Simulation summary

| Crystal | Symmetry | Method | Result |
|---|---|---|---|
| C12H16N2O5 | P-1 | r2SCAN+rVV10 shifted to the HSE06 gap | RI (long-wavelength limit) 1.66; ε_inf 2.76; n at 589 nm 1.68; birefringence Δn at long wavelengths 0.273; birefringence value (Δn) at λ = 589 nm 0.296; ν_d 37 |
| LaMg3P3 | P63/mmc | r2SCAN shifted to the HSE06 gap | RI (long-wavelength limit) 2.84; ε_inf 8.07; n at 589 nm 3.50; birefringence Δn at long wavelengths 0.024; birefringence value (Δn) at λ = 589 nm 0.142; optical absorption edge at 1 μm⁻¹ (direct transitions only) 2.07 eV |